{"compound": "K2ThSb2", "space_group": "P-3m1", "method": "DFT-PBEsol", "Hill-averaged shear modulus G_H [GPa]": 12.24, "VRH Young's modulus [GPa]": 30.17, "elastic tensor component C11 [GPa]": 47.59, "elastic tensor component C12 [GPa]": 16.35, "elastic tensor component C13 [GPa]": 12.57}
{"compound": "Mg2VAs3", "space_group": "Cmc21", "method": "DFT-PBEsol", "Hill-averaged shear modulus G_H [GPa]": 6.92, "VRH Young's modulus [GPa]": 19.77, "highest Gamma-point phonon wavenumber of the calculated cell [cm-1]": 348.5, "Poisson's ratio (Hill)": 0.428, "polycrystalline longitudinal sound velocity [km s⁻¹]": 3.883, "v_t (polycrystal) [km s⁻¹]": 1.379}